DFT results

Compound	Case	Method	Remark	Shortest bond length C-H [Å]	Longest bond length C-H [Å]	Bond length C-N [Å]	Height above the adsorbate-free surface's top heavy atom [Å]
Si(100)-(2×1), with one OH and one H on each dimer, and every OH on the same side of the row	C atom (bonded to 3 H and N; one of 4 alike) of intact adsorbed Hf(NEtMe)4, coverage 0.42 per nm²	r²SCAN+rVV10	the surface is metastable, as it has a lower form; at best metastable, as a reacted form is lower	1.09	1.10	1.46	2.0